First-principles data

Task: estimate the WC result for the (100) surface of LuAu4 (space group I4/m) (9.9 Å film) (remark: doubtful: it includes the strain energy of another functional's geometry).
Answer: surface energy γ 1.5 J/m^2

Task: estimate the HSE result for a (11-20)-oriented surface of LuYO3 (space group R3c) (8.5 Å film).
Answer: surface energy γ 1.3 J/m^2

Task: estimate the r²SCAN result for a (110)-oriented surface of Cu3Ag2F8 (space group C2/m) (5.1 Å film).
Answer: surface energy γ 0.3 J/m^2

Q: What does EAM (force field) give for a (100)-oriented surface of Al5Co2Ta (space group I4/mmm) (5.8 Å film)?
A: The surface energy γ is 1.2 J/m^2.

Task: estimate the HISS result for a (110)-oriented surface of TaNaN2 (space group I-42d) (15.0 Å film) (remark: doubtful: it includes the strain energy of another functional's geometry).
Answer: surface energy γ 2.1 J/m^2

Q: What does MACE-MPA-0 (machine-learned potential) give for a (001)-oriented surface of Zr6NO2 (space group Pnnm) (9.7 Å film)?
A: The surface energy γ is 1.5 J/m^2.

Q: What does PET-OMat-S (machine-learned potential) give for a (010)-oriented surface of TbHO2 (space group P2_1/m) (3.6 Å film)?
A: The surface energy γ is 0.7 J/m^2.

Q: What does GGA-PBEsol give for a (10-10)-oriented surface of IrLa2 (space group P-3m1) (14.6 Å film)?
A: The surface energy γ is 1.0 J/m^2.

Task: estimate the r2SCAN+rVV10 result for a (10-10)-oriented surface of AlZnNi4Hf2 (space group P-3m1) (10.5 Å film).
Answer: surface energy γ 2.9 J/m^2

Task: estimate the r2SCAN+rVV10 result for a (0001)-oriented surface of CoMgO3 (space group R-3) (9.0 Å film) (remark: doubtful: it includes the strain energy of another functional's geometry).
Answer: surface energy γ 1.1 J/m^2

Task: estimate the r²SCAN result for the (001) surface of CrP4 (space group C2/c) (10.6 Å film) (remark: doubtful).
Answer: surface energy γ 0.5 J/m^2

Task: estimate the HSE result for a (110)-oriented surface of Ti2Bi2O7 (space group C2/m) (5.6 Å film).
Answer: surface energy γ 0.7 J/m^2

Q: What does HSE12s give for a (10-10)-oriented surface of Pt3Ba (space group R-3m) (5.2 Å film) (remark: doubtful: it includes the strain energy of another functional's geometry)?
A: The surface energy γ is 1.3 J/m^2.

Task: estimate the r²SCAN result for the (10-10) surface of Sc3GaO (space group P63/mmc) (21.0 Å film).
Answer: surface energy γ 1.3 J/m^2

Q: What does PET-OMat-S (machine-learned potential) give for a (100)-oriented surface of Rb2PBr5 (space group I4mm) (19.3 Å film)?
A: The surface energy γ is 0.1 J/m^2.

Task: estimate the HSE result for the (110) surface of AuAgIn (space group I4mm) (10.1 Å film) (remark: doubtful: it includes the strain energy of another functional's geometry).
Answer: surface energy γ 0.4 J/m^2

Task: estimate the r²SCAN result for a (100)-oriented surface of HfGeO4 (space group P-42_1m) (4.6 Å film).
Answer: surface energy γ 1.2 J/m^2

Q: What does GGA-PBEsol give for a (11-20)-oriented surface of AlCdAsSe (space group R3m) (6.2 Å film)?
A: The surface energy γ is 0.6 J/m^2.

Q: What does r²SCAN give for a (100)-oriented surface of Tl2FrCl3 (space group I4/mmm) (9.4 Å film)?
A: The surface energy γ is 0.1 J/m^2.

Task: estimate the GGA-PBEsol result for a (001)-oriented surface of ZrGe (space group Pnma) (5.4 Å film).
Answer: surface energy γ 1.5 J/m^2

Task: estimate the HSE result for a (010)-oriented surface of fergusonite NbLuO4 (space group C2/c) (5.4 Å film).
Answer: surface energy γ 1.2 J/m^2

Task: estimate the PET-OMat-S (machine-learned potential) result for a (100)-oriented surface of ordered Hf0.5Ti0.5Si2 (space group Pmma) (9.0 Å film).
Answer: surface energy γ 1.6 J/m^2

Task: estimate the HISS result for a (0001)-oriented surface of AgYSSe (space group R-3m) (10.9 Å film) (remark: doubtful: it includes the strain energy of another functional's geometry).
Answer: surface energy γ 0.3 J/m^2

Task: estimate the MACE-MPA-0 (machine-learned potential) result for the (11-20) surface of CsInVCl6 (space group P312) (6.5 Å film) (remark: not the ground state).
Answer: surface energy γ 0.2 J/m^2

Task: estimate the PET-OMAD-S (machine-learned potential) result for a (110)-oriented surface of PbSr3Te4 (space group P4/mmm) (16.4 Å film).
Answer: surface energy γ 0.3 J/m^2

Task: estimate the GGA-PBEsol result for a (001)-oriented surface of CrW2 (space group Cmcm) (10.9 Å film).
Answer: surface energy γ 3.5 J/m^2

Q: What does GGA-PBEsol give for a (010)-oriented surface of Au4HfSc (space group C2/m) (3.5 Å film)?
A: The surface energy γ is 1.7 J/m^2.

Q: What does HSEsol+SOC give for a (110)-oriented surface of AuPdLaCa (space group F-43m) (7.6 Å film) (remark: doubtful: it includes the strain energy of another functional's geometry)?
A: The surface energy γ is 0.9 J/m^2.

Task: estimate the r2SCAN+rVV10 result for the (010) surface of La5CoAu2 (space group Pbam) (6.2 Å film).
Answer: surface energy γ 1.1 J/m^2

Q: What does DFT-LDA give for a (100)-oriented surface of AlScGe (space group P4/nmm) (7.7 Å film) (remark: doubtful: it includes the strain energy of another functional's geometry)?
A: The surface energy γ is 1.4 J/m^2.

Task: estimate the r²SCAN result for a (010)-oriented surface of ordered GaP0.5Sb0.5 (space group C2/m) (7.3 Å film).
Answer: surface energy γ 0.5 J/m^2

Q: What does PET-OMat-S (machine-learned potential) give for the (0001) surface of Nb3Se4 (space group P63/m) (3.4 Å film)?
A: The surface energy γ is 0.5 J/m^2.